First-principles data

r2SCAN on HSE06 geometries run on monoclinic HfO₂, substitutional Mo on the Hf site (Mo_Hf), charge +1, spin 1/2, about C1 symmetry, nucleus: Hf with 7 O at 2.03 to 2.24 Å, 3.29 Å from the atom with the most spin (remark: hardly checked against measurements for such a metal; the isotropic part lacks core polarization) finished: isotropic hyperfine coupling constant of ¹⁷⁷Hf = 9.08 MHz, dipolar ¹⁷⁷Hf hyperfine coupling constant T (A∥ = a_iso + 2T) = 0.47 MHz